Computed values

formula & space group & system & functional & remark & metastable (2-/1-) charge transition level above the VBM [eV] & metastable (2-/1-) charge transition level below the CBM [eV] \\
\hline
monoclinic HfO2 & P21/c & Y on Hf's site next to interstitial Li & HSE06 & some electrons of Y_Hf–Li_i(-2) may be the host's own & 5.60 & 0.08 \\